{"formula": "Ca5MgTe5S", "sg": "No. 8", "xc": "r2SCANh", "computed min. direct gap [eV]": 3.061}
{"formula": "Ru2AgCu3", "sg": "No. 38", "xc": "DFT-r2SCAN", "density of electronic states g(E) within roughly 0.2 eV on either side of the Fermi level [states/eV per atom]": 1.050}
{"formula": "Co4GeSi", "sg": "No. 123", "xc": "DFT-r2SCAN", "density of electronic states g(E) within roughly 0.2 eV on either side of the Fermi level [states/eV per atom]": 1.056, "spin polarization ratio near the Fermi energy [%]": -73.69, "highest spin moment of any atom [μB]": 0.714}
{"formula": "VCu3", "sg": "No. 194", "xc": "DFT (LDA)", "net magnetization [μ_B/atom]": 0.00}
{"formula": "Hg2Zn3S2Se3", "sg": "No. 44", "xc": "PET-OMat-S (machine-learned potential)", "isotropic shear modulus μ (Hill approximation) [GPa]": 21.22, "Young's modulus (Voigt–Reuss–Hill average) [GPa]": 56.22, "Voigt-Reuss-Hill Poisson ratio ν_VRH": 0.325, "isotropic aggregate VP [km s⁻¹]": 3.687, "vt (polycrystal) [km s⁻¹]": 1.878, "Debye temperature derived from elastic moduli [K]": 214.9}
{"formula": "Pb6SnSTe6", "sg": "No. 160", "xc": "DFT-HSE06", "computed band-gap energy [eV]": 0.87}
{"formula": "La2MnAlO6", "sg": "P4/mmm", "xc": "DFT-HSE06", "highest spin moment of any atom [μB]": 3.557}
{"formula": "Co4Ga3Al", "sg": "No. 166", "xc": "DFT-HSE06", "cell volume per atom [Å3/atom]": 11.3}
{"formula": "3R-molybdenum(IV) sulfide", "case": "+1.5% shear strain between [1-100] and [0001]", "xc": "r2SCAN50", "computed band-gap energy [eV]": 3.64}
{"formula": "La2FeGe4", "sg": "No. 38", "xc": "AM05+U", "computed band-gap energy [eV]": 0.00}
{"formula": "Ti2Ag3", "sg": "No. 139", "xc": "DFT (LDA)", "net magnetization [μ_B/atom]": 0.15}
{"formula": "α-tellurium(IV) oxide", "sg": "No. 92", "case": "+2% biaxial strain in the (001) plane", "xc": "DD-RSH-CAM", "threshold energy for strong absorption (10 per micrometer) [eV]": 5.063, "reflectance at 589 nm [%]": 13.46, "n at 589 nm": 2.159, "Im(ñ) at 589 nm": 0.000, "n at 193 nm": 2.677, "Im(ñ) at 193 nm": 1.266, "experiment": "unstrained TeO2 (P41212): refractive index = 2.26 (at 633 nm)"}
{"formula": "CuPS3", "sg": "P42/mnm", "case": "at 2 GPa", "xc": "GAM", "hole effective mass mh* harmonically averaged over directions [m₀]": 1.522}
{"formula": "TaRu2P2", "sg": "No. 164", "case": "on the lattice of TaNi2P2", "xc": "PBEsol+DMFT", "largest lasting magnetic moment of any d shell in the paramagnetic regime [μB]": 0.045, "maximum short-time (τ = 0) d-shell moment [μB]": 1.416, "quasiparticle mass enhancement factor m*/mb": 1.071}
{"formula": "CaMgTi4O10", "sg": "Amm2", "case": "+1% uniaxial strain along [001]", "xc": "DFT-HSE06", "cell length a [Å]": 11.41, "unit-cell parameter b [Å]": 3.713, "unit cell dimension c [Å]": 10.58, "calculated density [g cm⁻³]": 3.083, "mean nearest-neighbor separation [Å]": 1.834, "d_min(O–first shell) [Å]": 1.653}
{"formula": "Au7Ag2In2", "sg": "C2/m", "case": "+1% uniaxial strain along [001], other dimensions held", "xc": "TM", "density of electronic states g(E) within roughly 0.4 eV on either side of the Fermi level [states/eV per atom]": 0.304}